Calculations on the hafnium tungsten nitride HfWN2 (space group P-6) with PBE yield a formation energy of -1.02 eV/atom.

Calculations on Mg2HfSiO6 (space group R3) (ε_[0001] = +1.2%, uniaxial) with PET-OMat-S (machine-learned potential) yield a volume of 10.4 Å³/atom.

Calculations on PbTi2SiO8 (space group P3m1) (at 1 GPa) with PBEsol0 yield a computed band gap of 4.10 eV.

Calculations on TiMo3CN3 (space group P3m1) with r2SCAN yield a density of states within about 0.2 eV of the Fermi level of 0.308 states/eV per atom.

With PBEsol, we obtain for ordered Ge0.25Si0.75 (space group P2/m) a volume of 20.7 Å³/atom.

With GFN1-xTB (tight binding), we obtain for germanium-II a density of states within about 0.2 eV of the Fermi level of 0.407 states/eV per atom, a mean Fermi velocity of 12.69 10⁵ m/s and an energy relative to the P43212 structure of 300.8 meV/atom.

With PBE, we obtain for the erbium iron cobalt boride ErFe2Co2B (space group Cmm2) a volume of 12.5 Å³/atom.

Calculations on MoRuSiGe (space group Pmm2) with PBE yield a lattice constant a of 3.023 Å, a lattice constant b of 4.303 Å, a lattice constant c of 12.97 Å, a density of 8.791 g/cm³ and a mean distance to the nearest neighbour of 2.579 Å.

With PBE+D3(BJ), we obtain for SnPtS2Se2 (space group P2/m) a computed smallest direct gap of 0.599 eV.

Calculations on intermetallic AgNi3Al4 (space group P4/mmm) with vdW-DF-C09 (remark: doubtful: it includes the strain energy of another functional's geometry) yield a formation energy of -0.50 eV/atom.

Calculations on tantalum pentoxide (space group Pmmn) (ε_[001] = -1%, uniaxial) with PBE yield a computed band gap of 2.18 eV. Measurements on unstrained Ta2O5 (phase not stated) find a band gap of 4.2 eV (300 K).

With HSE06@PBE, we obtain for SnGe2SiO8 (space group C2) (-3% biaxial strain parallel to (100)) a computed smallest direct gap of 4.720 eV.